When a C-for-N substitution next to a Ca-for-Al substitution in 2H-aluminium nitride is calculated with PBE0 (remark: C_N–Ca_Al(+4) may not be converged), the transition level above valence band (+4/0) is 1.35 eV. We ran r²SCAN+rVV10 on C₄H₇InO₅(110) surface (Cmcm, no. 63) (H-terminated, with 2 H, C, CH, HO₂ and C beneath, from the bulk band edges) and found that its electron affinity is 1.32 eV. We ran r²SCAN+rVV10 with HSE06 band edges on a Pb-for-Bi substitution in Bi₃GaS₆ (Cmc2₁, no. 36) (8b site (0.19, 0.4, 0.07), under growth conditions most favorable to the defect) and found that its formation energy with Fermi level at valence band top (charge +3) is -1.33 eV, its formation energy with Fermi level at valence band top (charge +2) is -0.63 eV, its formation energy with Fermi level at valence band top (charge +1) is -0.26 eV, its formation energy with Fermi level at valence band top (charge 0) is 1.33 eV and its formation energy with Fermi level at valence band top (charge -1) is 1.51 eV. We ran PBE0 on an As-for-Si substitution next to a Zr-for-Si substitution in alpha-quartz silicon(IV) oxide (remark: the host may rearrange around As_Si–Zr_Si(-1)) and found that its binding energy (positive if they attract) (As_Si(-1) + Zr_Si(0) → As_Si–Zr_Si(-1)) is 1.00 eV. When Ba₈IrPtAu₂(001) surface (P2/m, no. 10) (terminated by 2 Ba, with 2 Ba and IrPt beneath and, on the other side, terminated by 2 Au, with 2 Ba beneath) is calculated with r²SCAN, the mean surface energy is 0.49 J/m² and the mean tensile surface stress averaged over directions is 0.0 N/m. We ran r²SCAN with HSE06 band edges on a vacancy on the S sublattice in La₂Cu₂O₂TeS (P4mm, no. 99) (in the growth limit that most favours this defect) (remark: further charges may be stable) and found that its formation energy with Fermi level in mid gap is 1.81 eV. When a Cl-for-O substitution in Sr₂Zr₇O₁₆ (R3̄, no. 148) (Wyckoff position 18f (0.01, 0.28, 0.96), at the chemical potential limit most favorable to the defect) is calculated with r²SCAN with HSE06 band edges, the formation energy with Fermi level in mid gap is 1.02 eV. When an interstitial H atom in Na₃SiSe₄ (P2₁/c, no. 14) is calculated with HSE06, the transition level above valence band (+1/-1) is 1.10 eV and the transition level below conduction band (+1/-1) is 1.63 eV.